Calculated properties

When Ti3SnO (Pm-3m) is calculated with r2SCAN, with independent particles, the film's extinction coefficient k at 193 nm is 2.30, the film's refractive index n at 193 nm is 1.35 and the thickness for an optical density of 3 at 193 nm is 48 nm.
When ZnNiBa2 (No. 160) is calculated with r2SCAN+rVV10, with independent particles, the film's extinction coefficient k at 193 nm is 1.06 and the film's refractive index n at 193 nm is 0.96.